Computed values

crystal; space group; case; theory; remark; result
Mo(110) (clean); -; band of the symmetric Si-C stretch of CH3 bonded to Mo and Si (one mode per cell) at the reacting site after the step SiMe3(NMe2) → SiMe3* + NMe2*, in-plane cell area of 1.1 nm²; r2SCAN+rVV10; "not checked against measurements; the product may have lower forms"; infrared intensity (per cell, field normal to the surface) 3.0 km/mol
clean CoSi2(111) with the surface stacking sequence Si/Co/Si; -; "C atom (bonded to 3 H and N; one of 2 alike) of intact adsorbed SiH3(NMe2), at a coverage of 0.91/nm²"; PBEsol ΔSCF on r2SCAN+rVV10 geometries; "its lab check passed, but had no case like this; at best metastable, as a reacted form is lower"; core-level C 1s binding energy (from the Fermi level, calibrated to one measured line) 285.74 eV
short-circuited capacitor of tetragonal P4mm KNbO3(001) with VN(001) electrodes; -; 16 cation planes thick, ending in NbO2 below and KO above, rock-salt VN strained to fit the film, started as one domain, polarized away from the top interface; HSE06 band edges on the r2SCAN+rVV10 line-up; "this method missed its lab check; sensitive to the k-mesh; carriers spilled into the film in r2SCAN+rVV10, so barriers and fields reflect a pinned band edge, not the interface"; "electron barrier (interface that the polarization points away from) -0.26 eV; electron barrier (interface that the polarization points toward) -0.05 eV; hole barrier (interface that the polarization points away from) 3.17 eV; hole barrier (interface that the polarization points toward) 2.96 eV"
the gas-phase insertion SiBr4 + GeH2 → GeH2BrSiBr3; -; -; ωB97X-D3(BJ); -; "Si-Br distance (reacting bond in the first reactant) 2.18 Å; Si-Br Mayer bond order (reacting bond in the first reactant) 1.26; Hirshfeld charge on the Si in the first reactant 0.25 e"
hexagonal GaN; -; B_Ga–Al_Ga center, charge +1, Cs symmetry, local vibrational mode: the 5th highest of 10 found about its light atoms, in a phonon gap; r2SCAN; further local modes may be missing; "share of the mode's kinetic energy (on an N 1.88 Å from the defect's Al) 0.34; share of the mode's kinetic energy (on the defect's Al) 0.22; share of the mode's kinetic energy (on an N 1.53 Å from the defect's B, the higher in share of 2 such) 0.07; share of the mode's kinetic energy (on an N 1.54 Å from the defect's B) 0.06; share of the mode's kinetic energy (on the defect's B) 0.05; share of the mode's kinetic energy (on an N 1.53 Å from the defect's B, the lower in share of 2 such) 0.04"
reaction Si2H6* → 2 SiH3* on Ni-terminated δ-Ni2Si(100) (axes b < a < c) precovered with 5.7 Cl per nm²; -; in-plane cell area 1.05 nm²; harmonic transition-state theory on rev-vdW-DF2; "this method missed its lab check on clean surfaces' barriers; a lower path, on which other bonds change too, may exist"; "log10 of the backward rate constant in s⁻¹ (300 °C, per site at unit coverages) -6.2; log10 of the reaction probability per collision from the gas (300 °C, if the layer doesn't block it) -0.5"
reaction Rh(CH2CHCH2)* → Rh* + CH2CHCH2* on Al/Rh-terminated RhAl(110) precovered with 3.0 I per nm²; -; in-plane cell area 1.01 nm²; RPBE//rev-vdW-DF2; this method puts whole depositions too far uphill; reaction energy (each species adsorbed separately) 0.26 eV
bare (110) face of Cu; -; one impact of a neutral 25 eV Ar atom, perpendicular impact, aimed 1.25 Å laterally from a surface Cu at the very top and 1.01 Å from a deeper Cu 1.1 Å beneath the top, 0 K slab, at the instant of greatest force on the projectile; r2SCAN molecular dynamics; one trajectory, not a mean; "force on the projectile 32.0 eV/Å; distance from the projectile to the nearest Cu atom 1.55 Å; depth of the projectile (below the host's highest atom, negative above it) -0.09 Å; kinetic energy of the projectile 4.53 eV"
rearranged form of bare β-Si3N4(0001); -; one impact of a neutral 25 eV Ar atom, incident along the normal, aimed at a point 0.1 Å from the highest atom, which is N, on a line that passes 0.10 Å from N at the top and 1.47 Å from Si 0.6 Å below the top, slab at 0 K, depths below the host's highest atom, negative above it; r2SCAN molecular dynamics; one trajectory, not a mean; "kinetic energy of the projectile (at 1.2 fs) 25.00 eV; kinetic energy of the projectile (at 7.1 fs) 24.77 eV; kinetic energy of the projectile (at 13.1 fs) 22.86 eV; kinetic energy of the projectile (at 19.7 fs) 14.59 eV; kinetic energy of the projectile (at 23 fs) 9.52 eV; kinetic energy of the projectile (at 31.3 fs) 2.43 eV"
corundum (Al2O3); -; V_O–Ge_Al center, total magnetic moment 0 μB for q = -1 and 1 μB for q = -2; DD-r2SCAN; "a lower electronic state was found; one vibration describes it poorly; from an extrapolated curve; such barriers missed their lab check, and real ones can be far lower"; classical capture barrier from the configuration-coordinate curves (electron capture at charge -1) 0.02 eV
the aqueous cleavage of the Zr-O bond of Zr(OH)F2-OZr(OH)3 (a cluster model of ZrO2) by F⁻; -; 3 further explicit waters, etchant at 1 mol/L, a path on which the metal first binds the new group; ωB97M-V/SMD//B3LYP-D4; "this method missed its lab check; the metal has fewer neighbors than in many solids, so may react far more easily than its film; the metal may hold too few waters; ωB97M-V's barriers on metals are below measured ones; forms with a further bridge, which can be much lower, were left out"; "gas-phase electronic part of the Gibbs energy barrier at 25 °C 52.0 kJ/mol; continuum solvation part of the Gibbs energy barrier at 25 °C 3.6 kJ/mol; zero-point part of the Gibbs energy barrier at 25 °C 3.3 kJ/mol; thermal enthalpy part of the Gibbs energy barrier at 25 °C -2.8 kJ/mol; entropic (-TΔS) part of the Gibbs energy barrier at 25 °C 7.3 kJ/mol"
vacancy–substitutional complex V_Se–Y_Mo in a freestanding 2H-MoSe2 sheet; -; -; r2SCAN+rVV10; "a lower bound, as the guest's own compounds aren't counted; not checked against measurements"; "formation energy when neutral (Mo-rich, with Y from hcp Y) 1.21 eV; formation energy when neutral (Se-rich, with Y from hcp Y) 0.18 eV"
elementary step Si2H6* → 2 SiH3* on a tetragonal MoSi2(112) slab with Si termination and 6.5 Br/nm² preadsorbed; -; in-plane cell area 1.24 nm²; harmonic transition-state theory on r2SCAN+rVV10//rev-vdW-DF2; "the same calculation in rev-vdW-DF2 missed its lab check on clean surfaces' barriers; the surface itself rearranges; the layer rearranges into a higher form than its reference, and a lower one may exist; the layer has a lower arrangement that the search missed; DFT didn't follow the whole path"; log10 of the backward rate constant in s⁻¹ (300 °C, per site at unit coverages) -3.2
HfSiO4; I41/amd; La on Hf's site next to P on Si's site, charge +1, spin 1/2, about C2v symmetry, nucleus: O with 1 Si at 1.61 Å and 2 Hf at 2.09 to 2.34 Å, 4.18 Å from the atom with the most spin, mean of 2 alike; PBEsol on HSE06 geometries; not a gapped ground state in this method; "isotropic ¹⁷O hyperfine coupling a -3.17 MHz; axial ¹⁷O hyperfine coupling b (A∥ = a + 2b) -6.30 MHz; quadrupole coupling eQVzz/h of ¹⁷O 2.57 MHz; net spin on the atom (in its Voronoi cell) 0.046 electrons"
amorphous In-Zn oxide (In:Zn = 1:5); -; "O atom (of a hydroxyl; neighbours Zn at 1.92 Å (which has 4 O), Zn at 1.93 Å (3 O); H at 0.994 Å; 0.99 Å from the defect) at interstitial H (charge -1; as a hydroxyl; nearest metals Zn at 2.5 Å, Zn at 2.5 Å, Zn at 2.5 Å, Zn at 2.6 Å and Zn at 3.1 Å)"; HSE06 on r2SCAN geometries; "such values missed their lab check; a learned potential made the glass; it may ionize in a larger cell; metals trap two of the electrons, and in HSE06 such forms are almost never as stable as charge +1"; "quadrupole coupling C_Q of ¹⁷O -5.04 MHz; field-gradient asymmetry η 0.89"
α-cristobalite SiO2(101) with a single-silanol density of 4.9 nm⁻²; -; "reaction O-Si(OMe)3* + H2O → O-Si(OH)(OMe)2* + MeOH (co-reactant's ligand exchange; following O-H* + Si(OMe)4 → O-Si(OMe)3* + MeOH; the grafted Si is bonded to one O of the surface), in-plane supercell area of 1.63 nm²"; HSE06-D3(BJ)//r2SCAN+rVV10 with a CCSD(T) cluster correction; "r2SCAN+rVV10 missed its lab check on barriers; a higher saddle may lie on the way"; "activation barrier (from the adsorbed state) 1.49 eV; transition-state energy (relative to the separated reactants) 0.74 eV; reverse barrier (from the adsorbed products) 1.13 eV"
Rh(100) + 10.5 H/nm² (adsorbed on the bare surface); -; surface area of 1.15 nm² per cell; RPBE//r2SCAN+rVV10; "r2SCAN+rVV10 missed its lab check on level shifts; r2SCAN+rVV10's magnetism here may be an artefact"; "work function 5.36 eV; change in work function from the unmodified surface 0.44 eV"
AuAl2; #225; Cd diffusion via vacancies, occupying the Al lattice site, associated with a missing Al atom; optB86b-vdW on r2SCAN geometries; "not checked against measurements; activation energies built on it missed their lab check"; "migration barrier (in all three dimensions) 0.91 eV; top of the highest hop in which the guest moves (above the lowest guest-vacancy pair) 0.62 eV"
amorphous multicomponent oxide with In, Ga and Zn cations in a mole ratio of 3:2:1; -; "In atom (bonded to 7 O; 3.96 Å from the defect) at interstitial H (charge +1; as a hydroxyl; nearest metals In at 2.3 Å, In at 2.5 Å, In at 2.6 Å, Zn at 2.7 Å and In at 2.8 Å)"; r2SCAN; "such values missed their lab check, which had only other elements; a learned potential made the glass"; "quadrupole coupling C_Q of ¹¹⁵In 160 MHz; field-gradient asymmetry η 0.13"
monoclinic HfO2; P21/c; Mg on Hf's site next to Ti on Hf's site, charge -1, spin 1/2, about C1 symmetry, nucleus: O with 3 Hf at 2.03 to 2.16 Å, 2.9 Å from the atom with the most spin; r2SCAN on HSE06 geometries; this charge is never the stable one; "quadrupole coupling eQVzz/h of ¹⁷O -0.95 MHz; net spin on the atom (in its Voronoi cell) 0.033 electrons"
bare W(110); -; "surface W atom (bonded to 10 W, and to C and Zn of the adsorbate; 0.2 Å above the adsorbate-free surface's top heavy atom) beside intact adsorbed ZnEt2, coverage 0.88 per nm²"; PBEsol ΔSCF on r2SCAN+rVV10 geometries; "its lab check passed, but had no case like this; at best metastable, as a reacted form is lower"; "core-level W 4f7/2 binding energy (from the Fermi level, calibrated to one measured line) 31.21 eV; core-level W 4f7/2 binding-energy shift (relative to the substrate's own line) -0.19 eV"
diamond cubic Si; Fd-3m; Sb on Si's site next to interstitial C, in its lowest form at each charge; HSE06; -; "relaxation volume (charge 0) 18.5 Å³; slope of the formation energy with tensile biaxial strain in the (001) plane (charge 0, minimum over orientations) -234 meV/%; slope of the formation energy with tensile biaxial strain in the (001) plane (charge 0, maximum over orientations) 41 meV/%; slope of the formation energy with tensile strain under uniaxial stress along [110] (charge 0, minimum over orientations) -118 meV/%; slope of the formation energy with tensile strain under uniaxial stress along [110] (charge 0, maximum over orientations) 58 meV/%"
amorphous Ga-Zn-O with Ga:Zn = 5:1; -; "O atom (bonded to 3 Ga; 3.82 Å from the defect) at interstitial H (charge -1; as H on metal; nearest metals Zn at 1.6 Å, Ga at 1.7 Å, Ga at 3.0 Å, Ga at 3.1 Å and Ga at 3.6 Å)"; r2SCAN; "not checked against measurements; a learned potential made the glass; usually not the lowest form at this charge; without the cell's charged background, about 0.2 eV higher per unit of positive charge; with the core hole its sign may differ"; "initial-state O 1s binding-energy shift (relative to its element's mean in the defect-free film) 0.63 eV; initial-state O 1s binding-energy shift (relative to the same atom without the defect) 0.01 eV"
AlHF2(a) → AlHF(a) + F(a) on the Al-terminated (10-11) face of Ni2Al3; -; -; harmonic transition-state theory on optB88-vdW//rev-vdW-DF2; the same calculation in rev-vdW-DF2 missed its lab check on barriers; "log10 of the forward rate constant in s⁻¹ (200 °C) 7.5; log10 of the forward rate constant in s⁻¹ (300 °C) 8.5; log10 of the forward rate constant in s⁻¹ (400 °C) 9.2; log10 of the backward rate constant in s⁻¹ (300 °C, per site at unit coverages) 10.3; log10 of the reaction probability per collision from the gas (300 °C) 0.0"